Simulation summary

Compound	Symmetry	System	Functional	Remark	Result
RuTi	Pm-3m	dissolved Fe, rich limits set by the pure elements or spontaneous vacancies, ignoring other compounds	r²SCAN	this method missed its lab check; this route is in doubt	equilibrium Ea for Ru-vacancy-assisted diffusion from the ground-state site, Ru-rich 8.42 eV; equilibrium Ea for Ti-vacancy-assisted diffusion from the ground-state site, Ru-rich 4.95 eV; equilibrium Ea for Ru-vacancy-assisted diffusion from the ground-state site, Ti-rich 5.41 eV; equilibrium Ea for Ti-vacancy-assisted diffusion from the ground-state site, Ti-rich 8.72 eV
cubic RuSi	#221	Ca in solid solution, element-rich limits at μi = μi(pure element) or where a vacancy formation energy reaches zero, other compounds neglected	PBEsol on r2SCAN geometries	the same calculation in r2SCAN missed its lab check; may not be converged with the cell's size; this route is in doubt	equilibrium Ea for Ru-vacancy-assisted diffusion from the ground-state site, Ru-rich 7.71 eV; equilibrium Ea for Si-vacancy-assisted diffusion from the ground-state site, Ru-rich 2.61 eV; equilibrium Ea for Ru-vacancy-assisted diffusion from the ground-state site, Si-rich 4.95 eV; equilibrium Ea for Si-vacancy-assisted diffusion from the ground-state site, Si-rich 3.53 eV
tetragonal Ru₂Al₃	#139	Rh in solid solution, element-rich limits at μi = μi(pure element) or where a vacancy formation energy reaches zero, other compounds neglected	optB86b-vdW on r2SCAN geometries	the same calculation in r2SCAN missed its lab check; this route is in doubt	equilibrium Ea for Ru-vacancy-assisted diffusion from the ground-state site, Ru-rich 5.41 eV; equilibrium Ea for Al-vacancy-assisted diffusion from the ground-state site, Ru-rich 3.91 eV; equilibrium Ea for Ru-vacancy-assisted diffusion from the ground-state site, Al-rich 3.74 eV; equilibrium Ea for Al-vacancy-assisted diffusion from the ground-state site, Al-rich 7.81 eV